{"compound": "francium astatide", "space_group": "Pm-3m", "system": "iodine atom occupying an astatine lattice site (I_At), 1 in 16", "method": "DFT-HSE06", "substitution energy [eV]": 0.15}
{"compound": "SrGaP", "space_group": "Pnma", "system": "(010) surface, 9.1 Å film", "method": "DFT-PBEsol", "work function [eV]": 3.33}